Calculated properties

Calculations on a neutral vacant Co site (VCo) in Pt5Co (space group P4/mmm) with r2SCAN yield a change of the net moment by a vacancy of -3.05 μB. Calculations on a neutral Se vacancy in HgCdTeSe (space group R3m) with r2SCAN+rVV10 yield a change of the net moment by a vacancy of 0.00 μB. With r2SCAN, we obtain for a neutral vacant N site (VN) in β-NaFeO2-type CdGeN2 (remark: unsure) a change of the net moment by a vacancy of 0.00 μB. Calculations on a neutral vacant N site (VN) in Ti4ScN5 (space group I4/m) with r2SCAN yield a change of the net moment by a vacancy of 0.00 μB. With r2SCAN, we obtain for a neutral vacant Zn site (VZn) in Zn2Rh3Ti (space group Cmmm) a change of the net moment by a vacancy of 0.00 μB. Calculations on a neutral vacant O site (Va_O) in VLiSiO4 (space group Cmcm) with r2SCAN+U yield a change of the net moment by a vacancy of 0.00 μB. Calculations on a neutral vacant Mo site (VMo) in MoSBr (space group F-43m) with r2SCAN+rVV10 yield a change of the net moment by a vacancy of 0.00 μB. Calculations on a neutral vacant O site (VO) in Pd3Na2O4 (space group Immm) with r2SCAN yield a change of the net moment by a vacancy of 0.00 μB. With r2SCAN+U, we obtain for a neutral vacant Mn site (VMn) in MnK4F6 (space group R-3c) a change of the net moment by a vacancy of -7 μB. Calculations on a neutral Hf vacancy in Hf2Rh3In2 (space group R-3m) with r2SCAN yield a change of the net moment by a vacancy of 0.00 μB. With r2SCAN, we obtain for a neutral vacant O site (VO) in Pa3LiO8 (space group Pm-3m) a change of the net moment by a vacancy of 1.78 μB. Calculations on a neutral vacant O site (VO) in NiLaB3O7 (space group Cmme) with r2SCAN yield a change of the net moment by a vacancy of 0.00 μB. With r2SCAN, we obtain for a neutral vacant La site (VLa) in GaAg3La4 (space group Amm2) a change of the net moment by a vacancy of 0.46 μB. Calculations on a neutral vacant Ca site (VCa) in PbSb2O6-type CaSb2O6 with r2SCAN yield a change of the net moment by a vacancy of 2 μB. Calculations on a neutral vacant Fe site (VFe) in L21 TiFe2Si with r2SCAN yield a change of the net moment by a vacancy of 0.00 μB. With r2SCAN, we obtain for a neutral Se vacancy in KMo3Se3 (space group P63/m) a change of the net moment by a vacancy of 0.00 μB. Calculations on a neutral vacant O site (VO) in ErPr3O6 (space group Ia-3) with r2SCAN (remark: 4f moments left out) yield a change of the net moment by a vacancy of 0.00 μB. Calculations on a neutral O vacancy in LiMn3O6 (space group Cm) with r2SCAN yield a change of the net moment by a vacancy of 0.00 μB. Calculations on a neutral vacant Ni site (VNi) in NiZnO2 (space group R-3m) with r2SCAN+U yield a change of the net moment by a vacancy of 1.11 μB. Calculations on a neutral vacant In site (VIn) in InBi3S6 (space group R3m) with r2SCAN yield a change of the net moment by a vacancy of 1 μB. With r2SCAN, we obtain for a neutral vacant N site (VN) in MoZrN (space group P4/nmm) a change of the net moment by a vacancy of 0.00 μB. Calculations on a neutral vacant Cu site (VCu) in ordered Cu2Te2.5Se0.5 (space group Pmmn) with r2SCAN yield a change of the net moment by a vacancy of 0.00 μB. With r2SCAN, we obtain for a neutral vacant S site (VS) in InSc3S6 (space group C2/c) a change of the net moment by a vacancy of 0.00 μB. With r2SCAN, we obtain for a neutral vacant vanadium site (Va_V) in VRbN2 (space group I-42d) a change of the net moment by a vacancy of 0.00 μB.